Simulation summary

formula	symmetry	case	method	remark	result
Ga$_{2}$GeMg	#123	-	WC	doubtful	mean Fermi velocity 9.141 10⁵ m/s
AlNb$_{2}$Zr	#123	-	MS0	doubtful	mean Fermi velocity 3.539 10⁵ m/s
RhRuTa$_{2}$	#123	-	LDA	doubtful	mean Fermi velocity 3.704 10⁵ m/s
AgCa$_{2}$Ga	#123	-	MS0	doubtful	mean Fermi velocity 6.000 10⁵ m/s
Sb$_{2}$ZnZr	#38	-	HSE06	doubtful	mean Fermi velocity 6.112 10⁵ m/s
AlGa$_{2}$	#123	-	PBEsol	-	mean Fermi velocity 10.67 10⁵ m/s; Drude plasma energy (mean over directions) 10.89 eV; Drude plasma energy (in the basal plane) 10.74 eV; Drude plasma energy (along c) 11.19 eV; resistivity times mean free path, ρλ (mean over directions) 5.916 10⁻¹⁶ Ω m²; resistivity times mean free path, ρλ (in the basal plane) 6.006 10⁻¹⁶ Ω m²
SrLaIr	P3m1	-	PBEsol	doubtful	mean Fermi velocity 3.308 10⁵ m/s; Drude plasma energy (along c) 2.311 eV
AuInPd$_{2}$	#139	-	AM05	doubtful	mean Fermi velocity 9.791 10⁵ m/s
CaCuLa$_{2}$	#123	-	HSE06	doubtful	mean Fermi velocity 3.718 10⁵ m/s
Y2TeSe	R3m	+1.5% uniaxial strain along [11-20]	PBEsol	doubtful	mean Fermi velocity 2.899 10⁵ m/s
TiS	P63/mmc	-1.6% biaxial strain in the (10-10) plane	HISS	-	mean Fermi velocity 3.556 10⁵ m/s; energy relative to the unstrained cell 4.303 meV/atom; mean in-plane stress, positive in tension -4.211 GPa
Pb$_{2}$ZnZr	#123	under an applied pressure of 1.5 GPa	HSE12s+SOC	doubtful	mean Fermi velocity 6.153 10⁵ m/s
PdTi	#129	-	r2SCAN	-	mean Fermi velocity 2.692 10⁵ m/s; Drude plasma energy (mean over directions) 4.107 eV; Drude plasma energy (in the basal plane) 4.515 eV; Drude plasma energy (along c) 3.134 eV; resistivity times mean free path, ρλ (mean over directions) 11.63 10⁻¹⁶ Ω m²; resistivity times mean free path, ρλ (in the basal plane) 9.659 10⁻¹⁶ Ω m²
CuLaNiY	#38	-	LDA	doubtful	mean Fermi velocity 2.962 10⁵ m/s
IrNi$_{3}$	#221	-	BLYP	doubtful	mean Fermi velocity 2.438 10⁵ m/s
AgAu$_{2}$Zn	#6	-	LDA (VWN)	doubtful	mean Fermi velocity 9.794 10⁵ m/s
Ag$_{3}$Ga	#187	at the lattice parameters of AuAg$_{3}$	PBEsol	doubtful	mean Fermi velocity 11.32 10⁵ m/s
In$_{2}$PtRh	#123	-	vdW-DF3-opt1	doubtful	mean Fermi velocity 6.187 10⁵ m/s
AuInSc$_{2}$	#123	-	SG4	doubtful	mean Fermi velocity 3.200 10⁵ m/s
L10 FeNi	#123	-	LDA	doubtful	mean Fermi velocity 3.571 10⁵ m/s
GeTa	#63	-	PBEsol	doubtful	mean Fermi velocity 3.761 10⁵ m/s
LaLuS$_{2}$	#160	-	AM05	doubtful	mean Fermi velocity 4.060 10⁵ m/s
Pd3Ag	Pm-3m	-0.75% biaxial strain in the (001) plane	r2SCAN	doubtful	mean Fermi velocity 3.112 10⁵ m/s
AgCu	#164	-	r²SCAN+SOC	doubtful	mean Fermi velocity 12.06 10⁵ m/s
AuMo	#67	at the lattice parameters of NbAu	BLYP	-	mean Fermi velocity 3.839 10⁵ m/s
AgAlZn	#187	-	LDA (VWN)	doubtful	mean Fermi velocity 8.617 10⁵ m/s
CuInTiZr	#99	-	rSCAN	doubtful	mean Fermi velocity 2.655 10⁵ m/s
SnTi$_{3}$	#221	-	r2SCAN	doubtful	mean Fermi velocity 1.896 10⁵ m/s
alpha-CTa$_{2}$	#164	(11$\bar{2}$0) in-plane biaxial strain of +1.6%	SCAN+rVV10	doubtful	mean Fermi velocity 4.252 10⁵ m/s
LaNiTi$_{2}$	#123	-	vdW-DF-cx	doubtful	mean Fermi velocity 2.211 10⁵ m/s
SZr	#129	(110) in-plane biaxial strain of +0.8%	HSE12s	doubtful	mean Fermi velocity 4.913 10⁵ m/s
InSb$_{2}$Sn	#166	-	LDA	-	mean Fermi velocity 9.713 10⁵ m/s